{"formula": "rhombohedral Ta₂AgLiO₆", "sg": "#155", "xc": "PBE", "remark": "doubtful: the cell and its end members may not have kept one structure", "ΔE_mix vs. R-3c AgTaO₃ and R-3c LiTaO₃ [meV/atom]": 23.55}